Simulation summary

Task: estimate the r²SCAN+rVV10 result for alpha-Br4K2Zn.
Answer: E_f -1.60 eV per atom

Q: What does DFT (r2SCAN) give for CdCu3InZn [Pmma, #51]?
A: The E_f is -0.06 eV per atom.

Task: estimate the r²SCAN+rVV10 result for ThNi3Al2 [Cmmm].
Answer: E_f -0.56 eV per atom

Q: What does DFT (PBE) give for AcIn3Pd2 [P6/mmm, #191]?
A: The E_f is -0.60 eV per atom.

Q: What does DFT (r2SCAN) give for Al6La2Sm [P6/mmm, #191]?
A: The E_f is -0.52 eV per atom.

Q: What does DFT (r2SCAN) give for CoGa3Pt [P3m1, #156]?
A: The E_f is -0.38 eV per atom.

Q: What does r²SCAN+rVV10 give for Ba2Pt [Fm-3m, #225]?
A: The E_f is -0.66 eV per atom.

Task: estimate the DFT (r2SCAN) result for CaTi(BO3)2 [P-31c].
Answer: E_f -3.04 eV per atom

Task: estimate the DFT (r2SCAN) result for Ca2Zr3N4 [R-3m].
Answer: E_f -1.61 eV per atom

Q: What does DFT (r2SCAN) give for SbTi2 [I4/mmm, #139]?
A: The E_f is -0.55 eV per atom.

Q: What does r²SCAN+rVV10 give for CdSSeZn [R3m, #160]?
A: The E_f is -0.81 eV per atom.

Task: estimate the DFT (r2SCAN) result for GeLaRh [P2_1/c, #14].
Answer: E_f -0.99 eV per atom

Task: estimate the r²SCAN+rVV10 result for Sn2GeS6 [P-31m].
Answer: E_f -0.43 eV per atom

Task: estimate the DFT (r2SCAN) result for Bi2NiPt [Pmma, #51].
Answer: E_f -0.11 eV per atom

Task: estimate the HSE06+D3 result for Al2BrCu3Se4 [I-4m2, #119].
Answer: E_f -0.67 eV per atom

Q: What does DFT (r2SCAN) give for LaPtSi3 [P4/nmm]?
A: The E_f is -0.82 eV per atom.